First-principles data

| Compound | Symmetry | Functional | Result |
|---|---|---|---|
| orthorhombic V$_{6}$WGe | Amm2, #38 | r²SCAN | electrons per atom (filled shells, Ge 4p) 3.3; band centre from the Fermi level (filled shells, Ge 4p) -3.73 eV |
| monoclinic Ti$_{2}$Nb$_{8}$Mo | C2/m, #12 | r²SCAN | nearest neighbours (Nb–Mo) 2.76 Å; nearest neighbours (Nb–Nb) 2.80 Å; nearest neighbours (Ti–Nb) 2.81 Å |
| orthorhombic BaCaAu$_{3}$ | Cmcm, #63 | r²SCAN | states at Fermi level with spin-orbit coupling 0.44 per eV per atom |
| rhombohedral La$_{8}$Ir$_{3}$PdTe$_{4}$ | R-3m, #166 | r2SCAN+rVV10 | plasma frequency 3.39 eV; rms Fermi velocity 4.05 ×10⁵ m/s; resistivity times mean free path 18.6 ×10⁻¹⁶ Ω m²; lowest plasma frequency 3.31 eV; highest plasma frequency 3.54 eV; resistivity times mean free path along best axis 15.9 ×10⁻¹⁶ Ω m² |
| orthorhombic MoFe$_{14}$Al | Cmmm, #65 | r²SCAN | magnetisation 2.10 T; spin polarisation at Fermi level -27 % |
| monoclinic C$_{12}$H$_{14}$N$_{2}$O$_{8}$S$_{2}$ | P2$_{1}$/c, #14 | r2SCAN+rVV10 | energy of formation -0.4 eV/atom |
| orthorhombic Y$_{2}$Ni$_{8}$P | Amm2, #38 | r²SCAN | mean Bader charge (Y) 1.74 e; mean Bader charge (Ni) -0.34 e; mean Bader charge (P) -0.75 e |
| tetragonal SrMnRhP$_{2}$ | I-4m2, #119 | r²SCAN | field gradient Vzz (Sr) -2.01 ×10²¹ V/m²; field gradient's asymmetry (Sr) 0.00; quadrupole coupling size (Sr) 14.8 MHz; highest NQR line (Sr) 2.47 MHz; field gradient Vzz (Mn) 1.57 ×10²¹ V/m²; field gradient's asymmetry (Mn) 0.09 |
| LaCo2Sn2 | P4/nmm | r²SCAN | electrons per atom (filled shells, La 5d) 2.2; band centre from the Fermi level (filled shells, La 5d) -2.29 eV; electrons per atom (filled shells, La 4f) 0.2; band centre from the Fermi level (filled shells, La 4f) -1.40 eV; electrons per atom (filled shells, Co 3d) 7.8; band centre from the Fermi level (filled shells, Co 3d) -2.08 eV |
| hexagonal Sc$_{3}$IrZn$_{3}$Ge$_{2}$ | P-62m, #189 | r²SCAN | electrons per atom (filled shells, Sc 3d) 1.9; band centre from the Fermi level (filled shells, Sc 3d) -2.06 eV; electrons per atom (filled shells, Ir 5d) 8.4; band centre from the Fermi level (filled shells, Ir 5d) -2.42 eV; electrons per atom (filled shells, Zn 3d) 9.9; band centre from the Fermi level (filled shells, Zn 3d) -7.27 eV |
| Ba3PbFe2O9 | P-3m1 | r2SCAN+U | mean Bader basin volume (Ba) 21.0 Å³; mean Bader basin volume (Pb) 12.7 Å³; mean Bader basin volume (Fe) 7.1 Å³; mean Bader basin volume (O) 12.4 Å³ |
| cubic K$_{2}$NaAlF$_{6}$ | Fm-3m, #225 | r2SCAN + spin-orbit coupling | valence split off energy 0.032 eV; valence spin splitting 0.00 meV; valence spin splitting coefficient α 0.00 eV Å; conduction spin splitting 0.00 meV; conduction spin splitting coefficient α 0.00 eV Å |